Calculated properties

rhombohedral AgFeC2O6 (R-3, #148), -2% uniaxial strain along [0001]
functional: PBE0
remark: not the ground state
largest on-site spin moment: 4.121 Bohr magnetons

trigonal AsGa3N4 (P3m1, #156), on the lattice of InGa3N4
functional: DFT (PBEsol)
calculated energy band gap: 0.18 eV